First-principles data

## Hf₂TiCN₂ (010) surface in Imm2, #44, 4.5 Å film
PBE+rVV10L results
electronic DOS in a window of about ±0.2 eV centered on the Fermi energy: 0.501 states/eV per atom

## Ga₂AlAs₃ (100) surface in Imm2, #44, 10.1 Å film
HSE06@PBE results
calculated VBM–CBM gap: 1.4 eV

## AuSbTe₂ (11-20) surface in R3m, #160, 6.2 Å film
RPBE results
work function Φ: 4.6 eV

## Pb2HfSnO6 in P4mm
r2SCAN results
lattice parameter a: 5.790 Å
crystallographic density Dx: 9.622 g cm⁻³
mean NN distance: 2.143 Å
mean nearest-neighbour (NN) distance of tin for a coordination number of 5: 2.046 Å

## Cd₅Se₂Te₃ (100) surface in I-4m2, #119, 4.5 Å film
PBEsol+D3 results
conduction band minimum below the vacuum level: 3.5 eV

## Cu₂BiSbS₄ in Pmn2₁, #31
PBEsol results
effective mass of electrons: 0.60 m0

## HfGeTe₄ (110) surface in Cmc2₁, #36, 11.5 Å film
PBE results
mean NN distance: 2.742 Å
geometric slab thickness excluding atomic radii: 11.56 Å
closest atom–atom distance: 2.582 Å

## AlVC₂ in R3m, #160, Alᵢ× center, 28-atom cell, from the pure elements
PBEsol results
formation energy: 0.3 eV

## SiO₂, (0001)-cut slab, about 7 Å thick, with S for the outermost O
PBEsol results
ionization energy: 7.1 eV

## In₂GaSb₂As (100) surface in Imm2, #44, 8.8 Å film
HSEsol results
conduction band minimum below the vacuum level: 3.7 eV

## ZrO₂ in P-3m1, #164
r²SCAN+D3(BJ) results
calculated largest spacing between adjacent energy levels near the Fermi level: 4.398 eV
calculated energy gap between occupied and unoccupied states: 4.398 eV
observed: ZrO2 (phase not stated): band gap 5.8 eV (indirect)

## Li2ZrF6 in P-31m
LDA results
remark: doubtful: it includes the strain energy of another functional's geometry
formation energy from the elements: -3.8 eV atom⁻¹